Calculated properties

## elpasolite Cs2KCoF6
DFT-r2SCAN results
density of states within about 0.2 eV of the Fermi energy: 0.832 states/eV per atom
spin polarization near the Fermi level: -100 %
highest spin moment of any atom: 3.216 Bohr magnetons

## Mo4CrMn3 (P4/mmm)
DFT-PBEsol results
density of states within about 0.2 eV of the Fermi energy: 1.284 states/eV per atom
highest spin moment of any atom: 0.001 Bohr magnetons